Simulation summary

Mg8RuSn2 [Immm, orthorhombic] / r²SCAN / Re εr at 633 nm wavelength 9.7 / imaginary part of the relative permittivity at 633 nm 35